Calculated properties

* Al(111) (clean surface), Co atom (in C6H5CoO; bonded to 6 C, and to 3 Al of the surface) of the adsorbed product of the step CoCp(CO)2 → Co(C5H5)(CO)* + CO*, coverage 0.91 per nm²: RPBE ΔSCF on r²SCAN+rVV10 geometries (remark: its lab check passed, but had no case like this; its calibration, in a metal, may not carry over; the product may have lower forms; less sure for a transition metal in a compound) Co 2p3/2 core-level binding energy relative to EF (calibrated against one experimental peak) 779.17 eV
* amorphous indium gallium zinc oxide with an atomic ratio of In:Ga:Zn = 3:2:1, O atom (neighbours Ga at 1.90 Å (which has 5 O), In at 2.15 Å (6 O), Zn at 2.20 Å (5 O), In at 2.27 Å (5 O)), defect-free, quenched sample 3, 1 eV broadening, energy scale calibrated to ZnO's measured peak: LAK with a full core hole on r²SCAN geometries (remark: not checked against measurements; a learned potential made the glass) O K-edge absorption cross section at the 1st of 4 peaks 1.23 Mb, O K-edge XAS intensity at the top of peak 2 of 4 (as a cross section) 0.60 Mb, σ_abs at the 3rd of 4 O K-edge peaks 0.57 Mb, O K-edge XAS peak cross-section (peak 4 of 4) 0.41 Mb
* amorphous GaZnO_x (Ga/Zn = 1/2), O atom (bonded to 1 Ga and 2 Zn; 3.94 Å from the defect) at an O vacancy (charge +2; the missing O was bonded to 1 Ga and 2 Zn; nearest metals Zn at 2.4 Å, Ga at 2.4 Å, Zn at 3.0 Å, Zn at 3.2 Å and Zn at 3.5 Å): HSE06 on r²SCAN geometries (remark: such values missed their lab check; a learned potential made the glass) ¹⁷O C_Q 4.32 MHz
* amorphous indium gallium zinc oxide with an atomic ratio of In:Ga:Zn = 1:2:1, O atom (bonded to 2 Ga and 1 Zn; 3.09 Å from the defect) at interstitial H (charge -1; as H on metal; nearest metals Zn at 1.6 Å, Ga at 1.9 Å, Ga at 3.0 Å, Ga at 3.1 Å and Ga at 3.2 Å): r2SCAN (remark: such values missed their lab check; a learned potential made the glass; usually not the lowest form at this charge; the sign means little, as η is near 1) ¹⁷O C_Q 5.06 MHz, η (EFG) 0.96
* clean Si(001)-2×1, band of the wag of GeH2 bonded to Ge (one mode per cell) at the reacting site after the step Ge2H6(g) → Ge2H5* + H* (at neighbouring atoms of two dimers in one row (bare Si and bare Ge)), 2.4 nm² cell: PBEsol (remark: not checked against measurements; the product may have lower forms) IR intensity per cell with the field normal to the surface 14 km/mol
* Sc(MeCp)3 adsorbed on Al/Sc-terminated Al3Sc(111) precovered with 2.5 CH3CH(CH2)CH3 per nm², 2.03 nm² cell: optB88-vdW//rev-vdW-DF2 (remark: the same calculation in rev-vdW-DF2 missed its lab check on clean surfaces) adsorption energy E_ads (negative = bound) -1.91 eV, E_ads − E_ads(clean surface), positive if weaker -0.21 eV
* gaseous GeCl2Br, name: bromodichlorogermyl radical: G0W0@ωB97X-D3(BJ)//ωB97X-D3(BJ) (remark: not checked against measurements) binding energy of occupied level 7, counted from the highest, with levels of like energy grouped 13.4 eV, binding energy of occupied level 8, counted from the highest, with levels of like energy grouped 13.7 eV, binding energy of occupied level 9, counted from the highest, with levels of like energy grouped 14.0 eV, binding energy of occupied level 10, counted from the highest, with levels of like energy grouped 14.0 eV, binding energy of occupied level 11, counted from the highest, with levels of like energy grouped 14.4 eV, binding energy of occupied level 12, counted from the highest, with levels of like energy grouped 17.5 eV
* non-crystalline Al₂O₃ layer over a non-crystalline InGaZnO₄ underlayer, O atom (bonded to 2 Ga at 1.83 to 1.87 Å and 1 Zn at 2.04 Å; 2.1 Å from the defect's centre; 2.2 Å into the amorphous InGaZnO4 from the interface) at an O vacancy (charge +2; 3.9 Å into the amorphous InGaZnO4 from the interface) in a stack: r²SCAN ΔSCF on HSE06 geometries (remark: atoms' shifts narrowly missed their lab check; one small model of the interface; includes a wider rearrangement of the stack; an unsure alignment) O 1s BE shift (reference: mean peak position inside the amorphous InGaZnO₄, defect absent) 0.96 eV